First-principles data

compound; symmetry; case; functional; remark; result
Cl adatom on the Mo(110) surface with an initial Cl areal density of 8.9 nm⁻²; -; periodic surface cell of 1.12 square nanometres; rev-vdW-DF2; -; shortest adsorbate-to-substrate Cl–Mo bond distance 2.50 Å
O2 adsorbed on amorphous SiO2 with 2.1 OSiMe3 and 2.1 OH per nm²; -; coverage 0.69 per nm², reacted: CH3O2 (with CH3 from the surface, on Si); rev-vdW-DF2//r2SCAN+rVV10; "not checked against measurements; one small patch, and a learned potential made the glass; the surface is metastable, as it has a lower form; other products may be lower"; reactive adsorption energy from the gas (negative if exothermic) -1.84 eV
bare Cu(111); -; "reaction Hf(NMe2)4 → C8H23HfN4* + H* (by C-H scission; Hf(NMe2)4 = tetrakis(dimethylamido)hafnium) at a full inhibitor layer of thiophene (bound by thiophene → C4H3S* + ½ H2; 4.7 per nm²), 1.48 nm² cell, gas at 10 Pa"; transition-state theory on optB88-vdW//r2SCAN+rVV10; "not checked against measurements; a product has no bond to the surface, and might desorb; an unconfirmed saddle; assumes that the H is carried off; the inhibitors move aside, over an unknown barrier; with estimated vibrations"; "log10 of the net turnover frequency in s⁻¹ at 150 °C, neglecting competing reactions -20.7; log10 of the net turnover frequency in s⁻¹ at 250 °C, neglecting competing reactions -17.7; log10 of the net turnover frequency in s⁻¹ at 350 °C, neglecting competing reactions -15.7"
Sn(NMe2)4 adsorbed on fluorinated monoclinic ZrO2(-111), with 18.0 F per nm²; -; molecular adsorption, coverage 0.75 nm⁻²; r2SCAN+rVV10; "the surface is metastable, as it has a lower form; a bond of the surface opens"; "Q_Bader(adsorbate), net 0.33 e; VL shift upon adsorption -2.47 eV"
rock-salt titanium(IV) carbide; -; O incorporated on the C sublattice; DFT (PBEsol); not checked against measurements; principal value of the isotropic elastic dipole tensor, P (positive = expansive) -1.0 eV
amorphous InGaZnO4 generated with a cooling rate of 270 K/ps; -; "In atom (bonded to 4 O; to 5 O without the defect; 2.53 Å from the defect) at an O vacancy (charge +2; the missing O was bonded to 2 In and 2 Zn; nearest metals Zn at 1.6 Å, Zn at 1.9 Å, In at 2.5 Å, In at 2.6 Å and Ga at 3.0 Å)"; r2SCAN meta-GGA; "not checked against measurements; a learned potential made the glass; includes a lasting rearrangement of the glass; without the cell's charged background, about 0.2 eV higher per unit of positive charge; with the core hole its sign may differ"; "initial-state In 1s core-level binding energy shift relative to the In average in the defect-free film 0.22 eV; ΔEB(In 1s, initial state) with respect to the same site in the defect-free cell 0.07 eV"
SiO2/Si(110) system with nitrogen incorporation; -; "Si atom (bonded to 3 Si at 2.34 to 2.37 Å; 0.0 Å from the defect's centre; 0.4 Å into the Si from the interface) at a Si dangling bond (backed by three Si, a centre of the Pb family) (charge -1; 0.4 Å into the Si from the interface) in a stack"; HSE06 hybrid DFT; one small model of the interface; IAO atomic charge of silicon in the electronic ground state -0.34 e
gas-phase reaction CoCl2(py) → CoCl2 + pyridine; -; py: pyridine; a collision-limit estimate on CCSD(T)//PBE0-D3(BJ); "not checked against measurements; the program warned about an electronic state"; "log10 of an upper bound on the high-pressure rate constant in s⁻¹ at 200 °C 2.9; log10 of an upper bound on the high-pressure rate constant in s⁻¹ at 300 °C 5.5; log10 of an upper bound on the high-pressure rate constant in s⁻¹ at 400 °C 7.2"
Y2O3(111) (bixbyite, clean surface); -; "surface Y atom (bonded to 6 O; 1.0 Å below the surface's top heavy atom; one of 4 alike)"; PBEsol ΔSCF on r2SCAN+rVV10 geometries; "its lab check passed, but had no case like this; less sure for a transition metal in a compound"; Y 3d5/2 CLS relative to the substrate component -0.33 eV
amorphous indium gallium zinc oxide with an atomic ratio of In:Ga:Zn = 2:1:1; -; O atom (neighbours Ga at 1.91 Å (which has 5 O), In at 2.06 Å (5 O), In at 2.09 Å (5 O)), non-defective cell, melt-quench realization 1, spectrum broadened by 1 eV, photon energies calibrated using the experimental ZnO peak; r2SCAN with a full core hole; "not checked against measurements; a learned potential made the glass"; "O K-edge absorption intensity at the top of peak 1 of 4 (as a cross section) 0.96 Mb; absolute height of the 2nd of 4 peaks in the oxygen K-edge absorption spectrum 0.74 Mb; photoabsorption cross-section σ at the 3rd of 4 O K-edge peaks 0.62 Mb; photoabsorption cross-section σ at O K-edge peak 4 of 4 0.42 Mb"
gaseous Ni(CO)2(PH3); -; name: dicarbonyl(phosphine)nickel; B2GP-PLYP-D3(BJ)//ωB97X-D3(BJ); "not checked against measurements; the double hybrid and the other functionals disagree; spin-contaminated"; vertical electron affinity -0.93 eV
atomic Si adsorbed on Ni-terminated δ-Ni2Si(100) (axes b < a < c); -; -; rev-vdW-DF2; the surface itself rearranges; "adsorbate net charge from Bader charge analysis 0.18 e; work function change upon adsorption at one adsorbate per 1.05 nm² 0.07 eV; wavenumber of the stiffest harmonic adsorbate mode 318 cm⁻¹"
bond scission of adsorbed Ru(CH2CHCHCH2)(CO)3 that gives Ru(CH2CHCHCH)(CO)3* and H* on ruthenium (0001); -; -; rev-vdW-DF2; -; "d(C–H) at the transition state for the bond being cleaved 1.58 Å; magnitude of the imaginary frequency at the transition state in the rigid-slab approximation 841 cm⁻¹; net Bader charge on the adsorbate in the activated complex -1.24 e; ΔZPE‡ (forward) -0.14 eV"
Al2Ti; No. 65; aluminum-on-titanium-site plus titanium monovacancy pair, axes labelled so that a is shorter than b; PBEsol + transition-state theory with r2SCAN vibrations; the same calculation in r2SCAN missed its lab check on diffusion in compounds; log₁₀ of the defect's own diffusivity parallel to a (cm²/s, not multiplied by defect concentration) at 300 °C -22.6
splitting of adsorbed CH3OH into adsorbed CH2OH and one hydrogen adatom on the silicon-terminated (10-11) plane of hexagonal MoSi2; -; -; harmonic transition-state theory on optB88-vdW//rev-vdW-DF2; "the same calculation in rev-vdW-DF2 missed its lab check on barriers; the surface itself rearranges"; log10 of the reverse rate coefficient in s⁻¹ per surface site at 300 °C, for unit coverages of the reacting species -1.4
a shorted capacitor of tetragonal (P4mm) PbTiO3 (001) between Pt(001) electrodes; -; 13 cation planes thick, ending in TiO2, fcc Pt strained to fit the film, abrupt single-domain model; spin-polarized r2SCAN+rVV10 on geometries relaxed without spin; "the same calculation in r2SCAN+rVV10 missed its lab check; a band edge is near the Fermi level in r2SCAN+rVV10, so carriers may spill into the film; includes any change in the interface's bonding"; ΔΦB for electrons (P away from electrode − P toward electrode) 0.53 eV